Relaxed structures from a DFT study of interstitial C near the interface of SiO2 on the polar faces of 4H-SiC (model 3)

They can include metastable forms and reference structures, such as a clean host or a free molecule. Learned potentials proposed many of the starting structures, and made any amorphous part.

A periodic cell (C92H8O62Si119, charge -2), relaxed in r2SCAN:
281
Lattice="11.0972 0 0 -0.4268 11.089 0 -0.2774 0.1456 26.3739" pbc="T T T"
C 8.03 0.801 0.608
C 4.126 4.488 0.595
C 3.296 7.475 0.574
C 5.54 9.648 0.647
C -0.32 11.067 0.603
C 5.036 1.524 0.686
C 1.968 2.161 0.726
C 10.126 3.022 0.654
C 7.131 3.77 0.651
C 1.163 5.202 0.725
C 6.33 6.712 0.744
C 9.308 5.966 0.777
C 0.36 8.14 0.782
C 8.54 8.991 0.806
C 2.453 10.394 0.815
Si 9.845 1.209 1.091
Si 3.711 2.737 1.233
Si 6.744 2.038 1.297
Si 0.719 3.47 1.308
Si 8.845 4.241 1.309
Si 5.853 4.987 1.296
Si 2.867 5.729 1.256
Si 8.05 7.216 1.335
Si 5.036 7.949 1.287
Si 4.216 10.881 1.281
Si -0.09 6.433 1.371
Si 2.049 8.648 1.365
Si 10.269 9.431 1.402
Si 7.212 10.207 1.352
Si 1.62 0.518 1.597
C 10.115 0.915 2.827
C 6.65 2.08 3.177
C 3.692 2.764 3.153
C 0.718 3.47 3.194
C 8.798 4.324 3.192
C 5.842 5.004 3.185
C 2.881 5.719 3.165
C -0.088 6.406 3.25
C 8.021 7.258 3.216
C 5.03 7.954 3.182
C 2.074 8.643 3.248
C 7.199 10.205 3.213
C 4.229 10.889 3.192
C 10.234 9.329 3.277
C 1.709 0.495 3.391
Si 6.353 0.338 3.845
Si 5.377 3.282 3.806
Si 2.419 3.985 3.808
Si 7.555 5.545 3.824
Si 4.576 6.231 3.816
Si 6.745 8.48 3.83
Si 3.767 9.178 3.845
Si 8.949 10.642 3.82
Si 3.384 1.026 3.87
Si 0.318 1.738 3.859
Si 10.537 4.687 3.854
Si 1.611 6.928 3.856
Si 9.757 7.659 3.872
Si 0.799 9.864 3.928
C 9.453 1.562 4.005
Si 8.211 2.74 3.979
C 6.33 0.322 5.746
C 5.399 3.282 5.716
C 2.447 4.009 5.719
C 7.558 5.527 5.73
C 4.579 6.233 5.72
C 6.721 8.451 5.73
C 3.752 9.181 5.748
C 8.898 10.559 5.747
C 3.36 1.042 5.766
C 0.418 1.769 5.771
C 10.554 4.716 5.757
C 1.612 6.947 5.756
C 9.732 7.67 5.768
C 0.78 9.89 5.814
C 8.289 2.663 5.864
Si 9.682 1.322 5.991
Si 5.856 5.002 6.337
Si 1.636 0.546 6.4
Si 6.67 2.061 6.398
Si 3.719 2.78 6.356
Si 0.752 3.483 6.366
Si 8.831 4.303 6.404
Si 2.883 5.72 6.358
Si -0.095 6.444 6.376
Si 8.008 7.23 6.358
Si 5.023 7.949 6.355
Si 2.05 8.668 6.395
Si 10.159 9.398 6.408
Si 7.195 10.164 6.352
Si 4.198 10.903 6.371
C 9.711 1.293 8.184
C 5.86 4.995 8.236
C 1.616 0.547 8.303
C 6.692 2.027 8.273
C 3.725 2.776 8.252
C 0.758 3.514 8.269
C 8.869 4.285 8.279
C 2.883 5.726 8.262
C -0.085 6.477 8.28
C 8.017 7.219 8.255
C 5.016 7.941 8.256
C 2.045 8.673 8.296
C 10.159 9.417 8.307
C 7.163 10.152 8.253
C 4.167 10.894 8.266
Si 8.036 0.803 8.824
Si 10.134 2.982 8.835
Si 7.153 3.763 8.839
Si 10.967 0.087 8.878
Si 4.992 1.538 8.881
Si 2.031 2.281 8.905
Si 4.151 4.491 8.878
Si 1.177 5.234 8.901
Si 9.304 5.998 8.891
Si 6.313 6.722 8.861
Si 3.313 7.44 8.91
Si 0.337 8.201 8.937
Si 8.45 8.932 8.906
Si 5.456 9.668 8.873
Si 2.46 10.402 8.91
C 8.002 0.778 10.725
C 10.146 3 10.745
C 7.157 3.764 10.709
C 6.319 6.721 10.75
C 10.982 0.072 10.828
C 4.984 1.538 10.77
C 2.041 2.292 10.827
C 4.145 4.494 10.783
C 1.176 5.246 10.814
C 9.32 5.999 10.781
C 3.302 7.436 10.833
C 8.456 8.915 10.834
C 5.444 9.656 10.77
C 2.457 10.406 10.815
C 0.341 8.214 10.869
Si 6.721 2.024 11.274
Si 8.883 4.253 11.3
Si 5.874 4.992 11.306
Si 1.6 0.561 11.424
Si 9.667 1.299 11.405
Si 0.733 3.518 11.399
Si 8.025 7.172 11.433
Si 5.026 7.927 11.385
Si 7.157 10.152 11.375
Si 4.169 10.893 11.389
Si 3.754 2.784 11.462
Si 2.871 5.706 11.466
Si -0.083 6.487 11.461
Si 2.051 8.7 11.487
Si 10.151 9.45 11.497
C 6.715 2.006 13.094
C 8.906 4.265 13.133
C 5.856 4.997 13.129
C 1.606 0.596 13.321
C 9.613 1.309 13.35
C 0.709 3.526 13.293
C 5.029 7.892 13.269
C 7.14 10.121 13.263
C 4.189 10.89 13.28
C 2.865 5.686 13.441
C -0.061 6.497 13.39
C 8.027 7.122 13.37
C 2.081 8.729 13.436
C 3.79 2.791 13.454
C 10.155 9.471 13.48
Si 6.322 0.343 13.766
Si 0.238 1.802 13.834
Si 6.741 8.365 13.842
Si 3.359 1.033 13.912
Si 8.286 2.662 13.853
Si 5.648 3.309 13.889
Si 10.515 4.768 13.88
Si 7.538 5.276 13.88
Si 4.633 6.15 13.861
Si 2.387 3.924 14.039
Si 1.65 7.003 14.035
Si 9.716 7.695 14.014
Si 3.853 9.17 13.964
Si 8.778 10.673 13.991
Si 0.804 10.002 14.062
C 7.166 3.737 15.111
O 6.433 0.556 15.39
O 3.42 0.857 15.543
O 0.095 1.867 15.454
O 10.222 4.835 15.521
O 4.85 5.955 15.481
H 9.705 7.662 15.5
O 6.703 8.267 15.475
O 4.219 9.149 15.607
O 8.455 10.69 15.636
O 2.048 3.648 15.685
O 1.771 7.194 15.683
O 1.01 10.249 15.718
H 7.175 3.728 16.196
Si 7.103 11.109 16.445
Si 1.014 2.651 16.518
Si 5.546 8.755 16.494
Si 2.396 0.175 16.588
Si 10.52 4.883 17.102
Si 4.715 6.055 17.073
Si 1.868 6.754 17.233
O 1.703 1.451 17.343
O 6.297 9.96 17.286
O 7.896 1.212 17.458
O 0 3.426 17.518
O 0.599 5.864 17.526
O 3.184 5.874 17.506
O 5.213 7.542 17.515
O 5.52 4.869 17.8
O 2.727 10.537 17.806
O 9.327 5.495 18.02
O 1.835 7.856 18.419
Si 7.6 1.666 18.957
O 7.048 3.184 19.018
Si 5.733 4.107 19.206
Si 9.636 6.268 19.441
O 10.516 7.649 19.426
Si 2.588 10.533 19.417
O 4.477 3.174 19.626
O 6.519 0.686 19.681
Si 0.92 8.219 19.72
O 8.998 1.587 19.769
O 1.163 9.833 19.831
O 3.838 9.616 19.908
O 8.184 6.678 19.997
O 3.074 0.939 20.056
O 5.987 5.223 20.344
O 10.429 5.17 20.349
O 5.894 7.879 20.481
Si 3.852 2.182 20.76
Si 6.781 6.563 20.782
Si 4.785 8.929 21.027
O 1.367 7.627 21.169
Si 6.281 0.599 21.298
Si 9.063 1.671 21.379
O 5.03 1.544 21.673
O 2.919 3.048 21.742
O 5.585 10.155 21.738
O 9.419 3.175 21.801
Si 10.355 4.484 21.813
O 10.14 0.644 21.978
O 7.61 1.228 21.967
O 3.829 8.104 22.019
O 2.785 5.689 22.073
Si 2.478 7.267 22.301
O 0.693 4.13 22.434
O 7.114 6.413 22.357
Si 2.295 4.248 22.628
O 9.63 5.548 22.759
O 8.793 9.626 23.239
Si 8.252 6.006 23.428
Si 9.546 11.052 23.437
O 2.033 7.596 23.851
O -0.056 11.03 24.043
O 2.704 4.182 24.199
O 8.696 7.282 24.284
O 9.039 0.824 24.423
Si 8.089 8.748 24.41
O 7.737 4.928 24.473
O 6.482 8.626 24.477
O 7.167 2.443 24.603
O 5.268 4.104 24.587
O 4.003 9.079 24.647
O 5.962 11.103 24.603
O 4.08 6.385 24.729
Si 7.588 0.997 25.15
Si 3.92 4.808 25.114
Si 3.192 7.724 25.055
Si 6.752 3.868 25.184
Si 5.411 9.674 25.173
Si 0.928 0.335 25.512
O 1.432 1.925 25.667
O 1.857 10.503 25.732
O 8.554 9.442 25.773
H 9.872 3.304 25.936
H 4.747 1.644 25.961
H 0.829 5.361 26
H 6.074 6.855 26.023
H 9.082 6.141 26.064
H 0.088 8.285 26.058

A periodic cell (C92H8O62Si119, charge -1, net moment 1 μB), relaxed in r2SCAN:
281
Lattice="11.0972 0 0 -0.4268 11.089 0 -0.2774 0.1456 26.3739" pbc="T T T"
C 10.151 3.137 0.382
C 8.003 0.796 0.527
C -0.352 11.053 0.46
C 7.127 3.761 0.641
C 4.113 4.493 0.607
C 3.275 7.493 0.583
C 5.515 9.661 0.643
Si 9.835 1.306 0.687
C 5.026 1.53 0.701
C 1.955 2.179 0.718
C 1.158 5.228 0.741
C 6.314 6.713 0.745
C 9.297 5.98 0.782
C 0.336 8.169 0.79
C 8.51 8.991 0.796
C 2.402 10.43 0.838
Si 3.699 2.742 1.243
Si 8.863 4.228 1.25
Si 6.751 2.026 1.278
Si 0.693 3.477 1.283
Si 5.848 4.98 1.288
Si 2.862 5.745 1.266
Si 8.032 7.214 1.333
Si 5.017 7.955 1.281
Si 10.233 9.473 1.349
Si 7.195 10.214 1.33
Si 4.176 10.892 1.283
Si -0.099 6.457 1.367
Si 2.027 8.677 1.367
Si 1.477 0.582 1.593
C 10.337 1.407 2.348
C 6.73 2.027 3.182
C 3.722 2.763 3.168
C 0.76 3.532 3.214
C 8.871 4.214 3.178
C 5.869 4.982 3.181
C 2.898 5.74 3.175
C -0.095 6.466 3.25
C 8.025 7.223 3.219
C 5.017 7.948 3.184
C 7.178 10.171 3.218
C 4.193 10.888 3.198
C 2.044 8.667 3.258
C 10.18 9.462 3.258
C 1.652 0.519 3.404
C 9.668 1.281 3.621
Si 6.319 0.303 3.841
Si 5.435 3.254 3.804
Si 2.458 4.013 3.818
Si 7.596 5.471 3.81
Si 4.595 6.222 3.818
Si 6.729 8.441 3.829
Si 3.355 1.035 3.873
Si 0.339 1.794 3.88
Si 8.396 2.539 3.918
Si 10.578 4.729 3.851
Si 1.617 6.948 3.862
Si 9.739 7.716 3.858
Si 3.748 9.174 3.851
Si 0.778 9.9 3.941
Si 8.863 10.624 3.955
C 6.321 0.298 5.748
C 5.452 3.259 5.716
C 2.479 4.01 5.733
C 7.593 5.48 5.721
C 4.6 6.222 5.724
C 6.729 8.434 5.736
C 3.352 1.046 5.772
C 0.388 1.804 5.824
C 8.419 2.54 5.803
C 10.581 4.735 5.758
C 1.622 6.953 5.763
C 9.733 7.699 5.763
C 3.75 9.176 5.755
C 0.768 9.906 5.826
C 8.871 10.617 5.833
Si 5.88 4.986 6.338
Si 1.633 0.564 6.415
Si 9.751 1.295 6.365
Si 6.725 2.029 6.374
Si 3.751 2.776 6.362
Si 0.78 3.512 6.394
Si 8.872 4.256 6.377
Si 2.9 5.724 6.369
Si -0.086 6.462 6.381
Si 8.02 7.206 6.355
Si 5.024 7.94 6.365
Si 2.048 8.674 6.407
Si 10.158 9.409 6.433
Si 7.162 10.145 6.394
Si 4.187 10.898 6.38
C 5.875 4.987 8.236
C 1.623 0.55 8.319
C 9.73 1.284 8.265
C 6.721 2.019 8.257
C 3.743 2.774 8.256
C 0.774 3.525 8.293
C 8.882 4.259 8.26
C 2.895 5.727 8.27
C -0.08 6.479 8.284
C 8.024 7.206 8.252
C 5.021 7.935 8.264
C 2.047 8.675 8.306
C 10.16 9.416 8.325
C 7.159 10.14 8.282
C 4.173 10.891 8.273
Si 7.165 3.756 8.843
Si 11.001 0.062 8.936
Si 8.021 0.786 8.868
Si 5.008 1.536 8.882
Si 2.049 2.285 8.923
Si 10.159 3.006 8.881
Si 4.163 4.49 8.887
Si 1.191 5.244 8.919
Si 9.311 5.986 8.889
Si 6.319 6.714 8.868
Si 3.318 7.44 8.923
Si 8.453 8.917 8.927
Si 5.451 9.658 8.896
Si 2.469 10.401 8.926
Si 0.343 8.196 8.954
C 8.01 0.772 10.748
C 7.167 3.757 10.712
C 4.998 1.535 10.771
C 2.052 2.291 10.839
C 10.155 2.996 10.767
C 4.153 4.492 10.789
C 1.184 5.247 10.826
C 9.326 5.989 10.78
C 6.325 6.717 10.754
C 3.307 7.435 10.841
C 8.461 8.906 10.847
C 5.447 9.651 10.784
C 2.463 10.405 10.825
C -0.107 0.067 10.855
C 0.346 8.211 10.88
Si 6.728 2.023 11.292
Si 8.886 4.25 11.318
Si 5.881 4.988 11.316
Si 1.613 0.561 11.447
Si 9.674 1.295 11.435
Si 0.747 3.519 11.419
Si 8.03 7.162 11.445
Si 5.03 7.92 11.4
Si 7.16 10.14 11.395
Si 4.175 10.892 11.402
Si 3.766 2.782 11.475
Si 2.879 5.705 11.481
Si -0.079 6.482 11.475
Si 2.058 8.698 11.502
Si 10.156 9.44 11.523
C 6.721 2.002 13.106
C 8.91 4.26 13.144
C 5.862 4.993 13.136
C 1.612 0.594 13.335
C 0.716 3.524 13.305
C 5.034 7.887 13.278
C 7.145 10.115 13.274
C 4.194 10.888 13.288
C 9.619 1.305 13.366
C 2.871 5.683 13.449
C -0.058 6.492 13.399
C 8.032 7.116 13.378
C 2.086 8.727 13.443
C 3.798 2.788 13.463
C 10.159 9.465 13.493
Si 6.326 0.337 13.778
Si 3.366 1.03 13.928
Si 0.246 1.8 13.852
Si 8.289 2.659 13.871
Si 5.653 3.306 13.902
Si 10.518 4.763 13.894
Si 7.542 5.271 13.893
Si 4.637 6.145 13.873
Si 6.745 8.358 13.856
Si 1.655 7.001 14.047
Si 9.72 7.688 14.029
Si 3.859 9.166 13.975
Si 8.783 10.667 14.009
Si 2.394 3.921 14.053
Si 0.81 9.998 14.077
C 7.169 3.735 15.123
O 6.434 0.549 15.398
O 0.099 1.87 15.468
O 10.214 4.823 15.527
O 4.851 5.946 15.489
H 9.705 7.654 15.513
O 6.706 8.256 15.485
O 3.426 0.85 15.555
O 4.225 9.146 15.613
O 8.456 10.684 15.647
O 2.055 3.646 15.692
O 1.773 7.202 15.688
O 1.012 10.249 15.727
H 7.176 3.728 16.208
Si 1.02 2.653 16.533
Si 5.548 8.747 16.506
Si 7.102 11.104 16.457
Si 2.399 0.172 16.603
Si 10.512 4.879 17.111
Si 4.704 6.049 17.083
Si 1.858 6.758 17.241
O 6.3 9.952 17.294
O 1.71 1.452 17.352
O 7.888 1.216 17.457
O 0.007 3.429 17.529
O 0.583 5.875 17.515
O 3.171 5.873 17.506
O 5.207 7.534 17.521
O 5.501 4.859 17.807
O 2.719 10.528 17.819
O 9.314 5.483 18.024
O 1.821 7.854 18.43
Si 7.58 1.664 18.956
O 7.021 3.177 19.021
Si 5.707 4.097 19.215
Si 9.615 6.258 19.446
O 10.497 7.638 19.429
Si 2.564 10.527 19.431
O 4.448 3.167 19.631
O 6.504 0.674 19.674
Si 0.897 8.215 19.727
O 8.98 1.595 19.762
O 1.135 9.829 19.834
O 3.81 9.606 19.923
O 8.159 6.667 19.994
O 3.046 0.933 20.067
O 5.962 5.212 20.354
O 10.406 5.16 20.355
O 5.866 7.866 20.479
Si 3.83 2.173 20.768
Si 6.757 6.554 20.779
Si 4.763 8.916 21.033
O 1.345 7.625 21.176
Si 6.262 0.584 21.29
Si 9.041 1.667 21.371
O 5.014 1.53 21.67
O 5.572 10.142 21.735
O 2.907 3.038 21.763
O 9.395 3.165 21.814
Si 10.336 4.471 21.817
O 10.121 0.632 21.951
O 7.591 1.214 21.961
O 3.81 8.094 22.032
O 2.761 5.682 22.083
Si 2.455 7.261 22.305
O 0.672 4.115 22.439
O 7.096 6.412 22.355
Si 2.272 4.24 22.636
O 9.613 5.536 22.768
O 8.815 9.607 23.237
Si 8.233 6 23.422
Si 9.551 11.045 23.41
O 2.005 7.588 23.859
O -0.036 11.068 23.988
O 2.673 4.187 24.213
O 8.674 7.271 24.288
O 9.002 0.796 24.391
Si 8.076 8.739 24.394
O 7.707 4.935 24.478
O 6.467 8.638 24.465
O 5.888 11.104 24.55
O 7.136 2.446 24.555
O 5.238 4.097 24.596
O 3.978 9.069 24.644
O 4.058 6.385 24.748
Si 7.523 0.984 25.07
Si 3.891 4.806 25.119
Si 3.163 7.72 25.056
Si 6.729 3.863 25.166
Si 5.38 9.672 25.154
Si 0.977 0.336 25.456
O 1.474 1.925 25.656
H 9.965 3.675 25.734
O 1.881 10.498 25.734
O 8.53 9.424 25.766
H 4.736 1.65 25.975
H 0.833 5.397 26.015
H 6.061 6.858 26.023
H 9.07 6.159 26.068
H 0.068 8.32 26.066

A periodic cell (C92H8O62Si119, charge -1, net moment 1 μB), relaxed in r2SCAN:
281
Lattice="11.0972 0 0 -0.4268 11.089 0 -0.2774 0.1456 26.3739" pbc="T T T"
C 10.151 3.137 0.382
C 8.003 0.795 0.527
C -0.352 11.053 0.46
C 7.127 3.761 0.641
C 4.113 4.492 0.606
C 3.275 7.493 0.583
C 5.515 9.66 0.642
Si 9.835 1.306 0.687
C 5.025 1.53 0.7
C 1.955 2.178 0.718
C 1.158 5.228 0.741
C 6.313 6.713 0.745
C 9.297 5.98 0.782
C 0.335 8.169 0.79
C 8.51 8.991 0.796
C 2.402 10.429 0.837
Si 3.699 2.742 1.243
Si 8.863 4.227 1.249
Si 6.751 2.026 1.277
Si 0.692 3.476 1.284
Si 5.848 4.98 1.287
Si 2.861 5.744 1.265
Si 8.032 7.213 1.332
Si 5.017 7.954 1.281
Si 10.233 9.473 1.349
Si 7.195 10.213 1.33
Si 4.176 10.892 1.282
Si -0.099 6.457 1.367
Si 2.027 8.677 1.367
Si 1.477 0.581 1.593
C 10.336 1.407 2.347
C 6.729 2.026 3.182
C 3.721 2.763 3.168
C 0.759 3.532 3.214
C 8.87 4.214 3.178
C 5.868 4.982 3.181
C 2.898 5.739 3.175
C 8.024 7.222 3.219
C 5.017 7.948 3.184
C 7.178 10.171 3.218
C 4.193 10.887 3.198
C -0.096 6.466 3.25
C 2.044 8.667 3.258
C 10.18 9.462 3.258
C 1.652 0.519 3.404
C 9.668 1.281 3.621
Si 6.318 0.303 3.841
Si 5.435 3.254 3.804
Si 2.457 4.013 3.818
Si 7.595 5.471 3.81
Si 4.595 6.221 3.818
Si 6.728 8.44 3.829
Si 3.355 1.035 3.873
Si 0.339 1.794 3.88
Si 8.396 2.538 3.918
Si 10.577 4.729 3.851
Si 1.617 6.948 3.862
Si 9.739 7.715 3.859
Si 3.748 9.174 3.851
Si 0.777 9.9 3.941
Si 8.863 10.623 3.955
C 6.321 0.298 5.748
C 5.452 3.259 5.716
C 2.479 4.01 5.733
C 7.592 5.48 5.722
C 4.6 6.222 5.724
C 6.729 8.434 5.736
C 3.352 1.046 5.772
C 0.388 1.804 5.824
C 8.419 2.54 5.804
C 10.581 4.735 5.758
C 1.622 6.953 5.763
C 9.733 7.699 5.763
C 3.75 9.176 5.755
C 0.768 9.906 5.826
C 8.87 10.616 5.833
Si 5.88 4.986 6.338
Si 1.633 0.564 6.415
Si 9.75 1.295 6.365
Si 6.725 2.029 6.374
Si 3.751 2.776 6.362
Si 0.78 3.512 6.394
Si 8.872 4.256 6.377
Si 2.9 5.724 6.369
Si -0.086 6.462 6.381
Si 8.02 7.206 6.355
Si 5.024 7.939 6.365
Si 2.048 8.674 6.407
Si 10.158 9.409 6.433
Si 7.162 10.145 6.394
Si 4.187 10.898 6.38
C 5.875 4.987 8.236
C 1.623 0.55 8.319
C 9.73 1.284 8.266
C 6.722 2.019 8.257
C 3.743 2.774 8.256
C 0.774 3.525 8.294
C 8.882 4.259 8.26
C 2.895 5.727 8.27
C -0.079 6.479 8.284
C 8.025 7.206 8.252
C 5.021 7.935 8.264
C 2.047 8.675 8.306
C 10.16 9.416 8.325
C 7.159 10.139 8.282
C 4.173 10.891 8.273
Si 7.165 3.756 8.844
Si 11.001 0.061 8.936
Si 8.021 0.785 8.869
Si 5.008 1.536 8.882
Si 2.049 2.285 8.924
Si 10.159 3.006 8.881
Si 4.163 4.49 8.887
Si 1.191 5.244 8.919
Si 9.311 5.986 8.889
Si 6.319 6.714 8.868
Si 3.318 7.439 8.923
Si 8.453 8.917 8.927
Si 5.451 9.658 8.896
Si 2.469 10.401 8.926
Si 0.343 8.196 8.954
C 8.01 0.772 10.748
C 7.167 3.757 10.712
C 4.998 1.535 10.771
C 2.053 2.291 10.84
C 10.156 2.996 10.767
C 4.154 4.491 10.79
C 1.184 5.247 10.826
C 9.326 5.989 10.78
C 6.326 6.716 10.755
C 3.308 7.435 10.842
C 8.462 8.906 10.847
C 5.448 9.651 10.784
C 2.463 10.405 10.826
C -0.107 0.067 10.855
C 0.346 8.211 10.881
Si 6.728 2.023 11.293
Si 8.887 4.25 11.318
Si 5.881 4.988 11.316
Si 1.614 0.561 11.447
Si 9.674 1.296 11.435
Si 0.747 3.519 11.42
Si 8.031 7.162 11.446
Si 5.031 7.92 11.4
Si 7.161 10.14 11.396
Si 4.176 10.892 11.402
Si 3.767 2.782 11.475
Si 2.88 5.705 11.481
Si -0.078 6.482 11.475
Si 2.058 8.698 11.502
Si 10.157 9.44 11.523
C 6.722 2.003 13.107
C 8.911 4.26 13.144
C 5.862 4.993 13.137
C 1.613 0.594 13.335
C 0.716 3.524 13.305
C 5.034 7.887 13.278
C 7.145 10.115 13.275
C 4.194 10.888 13.288
C 9.619 1.305 13.366
C 2.871 5.683 13.449
C -0.057 6.492 13.399
C 8.033 7.116 13.379
C 2.087 8.727 13.444
C 3.798 2.788 13.464
C 10.159 9.465 13.493
Si 6.326 0.337 13.779
Si 3.366 1.03 13.929
Si 0.246 1.8 13.852
Si 8.29 2.659 13.871
Si 5.654 3.306 13.903
Si 10.519 4.763 13.894
Si 7.543 5.272 13.894
Si 4.638 6.145 13.874
Si 6.746 8.358 13.857
Si 1.655 7.001 14.047
Si 9.721 7.689 14.03
Si 3.859 9.166 13.975
Si 8.783 10.667 14.01
Si 2.395 3.921 14.054
Si 0.811 9.998 14.077
C 7.17 3.735 15.123
O 6.434 0.548 15.398
O 0.099 1.87 15.468
O 10.215 4.824 15.528
O 4.852 5.946 15.489
H 9.707 7.655 15.514
O 6.706 8.257 15.485
O 3.426 0.85 15.555
O 4.225 9.146 15.613
O 8.456 10.684 15.648
O 2.055 3.645 15.693
O 1.772 7.201 15.689
O 1.012 10.249 15.727
H 7.177 3.729 16.209
Si 1.019 2.652 16.534
Si 5.548 8.747 16.507
Si 7.102 11.104 16.458
Si 2.399 0.172 16.603
Si 10.512 4.879 17.111
Si 4.705 6.049 17.084
Si 1.859 6.758 17.241
O 6.3 9.952 17.295
O 1.709 1.452 17.353
O 7.887 1.217 17.456
O 0.006 3.429 17.529
O 0.584 5.873 17.517
O 3.172 5.874 17.507
O 5.208 7.535 17.522
O 5.502 4.859 17.807
O 2.719 10.528 17.819
O 9.314 5.484 18.023
O 1.82 7.854 18.43
Si 7.58 1.664 18.956
O 7.022 3.178 19.022
Si 5.707 4.097 19.215
Si 9.615 6.259 19.445
O 10.497 7.639 19.43
Si 2.564 10.527 19.431
O 4.449 3.166 19.631
O 6.504 0.675 19.673
Si 0.897 8.215 19.727
O 8.98 1.594 19.762
O 1.135 9.829 19.835
O 3.811 9.607 19.922
O 8.159 6.666 19.995
O 3.046 0.933 20.067
O 5.962 5.211 20.354
O 10.407 5.16 20.353
O 5.866 7.866 20.479
Si 3.83 2.173 20.768
Si 6.757 6.553 20.78
Si 4.763 8.917 21.032
O 1.345 7.624 21.176
Si 6.263 0.584 21.289
Si 9.042 1.666 21.37
O 5.014 1.53 21.67
O 5.573 10.142 21.735
O 2.908 3.038 21.763
O 9.397 3.164 21.812
Si 10.336 4.472 21.816
O 10.121 0.63 21.95
O 7.592 1.214 21.96
O 3.81 8.095 22.032
O 2.763 5.682 22.083
Si 2.455 7.261 22.305
O 0.672 4.116 22.438
O 7.096 6.412 22.356
Si 2.273 4.24 22.635
O 9.613 5.535 22.767
O 8.815 9.606 23.237
Si 8.233 5.999 23.421
Si 9.551 11.045 23.41
O 2.005 7.588 23.858
O -0.036 11.068 23.987
O 2.673 4.186 24.213
O 8.675 7.27 24.288
O 9.001 0.795 24.39
Si 8.076 8.738 24.394
O 7.708 4.933 24.477
O 6.467 8.637 24.465
O 5.888 11.103 24.549
O 7.134 2.445 24.555
O 5.238 4.098 24.596
O 3.977 9.069 24.643
O 4.058 6.385 24.748
Si 7.523 0.984 25.07
Si 3.891 4.806 25.119
Si 3.163 7.72 25.056
Si 6.729 3.862 25.166
Si 5.38 9.672 25.153
Si 0.977 0.336 25.455
O 1.474 1.925 25.656
H 9.965 3.675 25.734
O 1.881 10.498 25.734
O 8.529 9.423 25.766
H 4.735 1.65 25.975
H 0.831 5.396 26.015
H 6.06 6.858 26.023
H 9.07 6.158 26.068
H 0.068 8.32 26.066
